Computed values

## RuPt9Mg2 (space group No. 123)
PBEsol results
bulk modulus: 237 GPa